Simulation summary

| Compound | Space group | Case | Method | Result |
|---|---|---|---|---|
| ZnPd2Cu | Fm-3m | +0.8% biaxial strain in the (110) plane | WC | average DOS within approximately ±0.2 eV of the Fermi level 0.178 states/eV per atom; mean Fermi velocity ⟨vF⟩ 9.363 10⁵ m/s |
| ZrNbSe4 | No. 119 | - | DFT-LDA | average DOS within approximately ±0.2 eV of the Fermi level 0.376 states/eV per atom |
| Ga2NSb | No. 26 | uniaxial strain ∥ [100]: -1.2% | DFT (PBEsol) | average DOS within approximately ±0.2 eV of the Fermi level 0.243 states/eV per atom; strain energy Es 0.764 meV per atom; uniaxial normal stress (compression negative) -0.990 GPa |
| TiNiCuAl | No. 216 | +0.5% equibiaxial strain in (001) | HSE12s | average DOS within approximately ±0.2 eV of the Fermi level 0.346 states/eV per atom; mean Fermi velocity ⟨vF⟩ 4.498 10⁵ m/s; strain energy Es 0.304 meV per atom; mean in-plane stress σ∥ (positive = tensile) 0.810 GPa |